HfNiAs (space group P-6m2) by DFT (r2SCAN) -> D(E_F) with spin-orbit interaction 0.59 per eV per atom
K4CaPu3O12 (space group Im-3m) by hybrid DFT (HSE06) -> calculated band-gap energy 2.1 eV
Y4MgCu5 (space group P4/mmm) by DFT (r2SCAN) -> average partial charge on yttrium by Bader partitioning 1.50 e, average partial charge on magnesium by Bader partitioning 1.50 e, average partial charge on copper by Bader partitioning -1.50 e
ZrCo3B2 (space group R-3m) by DFT (r2SCAN) -> closest Co–B contact distance 2.02 Å, closest Zr–B contact distance 2.63 Å, closest Zr–Co contact distance 2.72 Å
BiMg2VO6 (space group Pnma) by hybrid DFT (HSE06) -> calculated min. direct gap 4.61 eV, bandgap calculated with spin–orbit coupling (SOC) 4.31 eV, calculated minimum direct band gap with spin-orbit coupling 4.31 eV
Li2NiPdCd2In2 (space group P-4m2) by DFT (r2SCAN) -> ρλ along the worst axis 11.4 ×10⁻¹⁶ Ω m²
RbLiCdO2 (space group C2/m) by DFT (r2SCAN) -> E_form -1.5 eV per atom
Sr2Ca2SbAsO (space group I4mm) by r2SCAN+rVV10 -> CBM effective mass 0.26 m_e
Tm2ReB6 (space group Pbam) by DFT (r2SCAN) -> NN B–B separation 1.73 Å, closest Re–B contact distance 2.34 Å, closest Tm–B contact distance 2.57 Å
SrAgSb (space group P63/mmc) by r2SCAN+rVV10 -> V_zz(Sb) -12.6 ×10²¹ V/m², EFG asymmetry (Sb) 0.00, absolute value of eQV_zz/h at the antimony nucleus 166 MHz, highest Sb NQR frequency 49.7 MHz
AuSbTeO6 (space group P-31c) by DFT (r2SCAN) -> closest Te–O contact distance 1.95 Å, closest Sb–O contact distance 2.01 Å, closest Au–O contact distance 2.50 Å
Rb2KUO4 (space group C2/m) by r2SCAN+U shifted to the HSE06 gap -> long-wavelength index of refraction 1.80, high-frequency dielectric constant 3.23, 589 nm refractive index 1.83, Δn (long-wavelength limit) 0.126, refractive-index anisotropy at 589 nm 0.134, Abbe number 39